Computed values

Pa3Sb4 (space group I-43d, no. 220), (100) facet, a half-occupied layer of Sb termination above Pa by r2SCAN+rVV10 → electron work function 4.12 eV
LaNi (space group Cmcm), (110) surface, ending in La over Ni by r2SCAN → electron work function 2.15 eV
CaAg2 (space group Imma, no. 74), (011) facet, CaAg termination above Ag by r2SCAN → electron work function 3.01 eV
Ca5Ni15B4 (space group P63/mmc, no. 194), (10-11) facet, Ca termination above CaNi and B by r2SCAN → electron work function 3.32 eV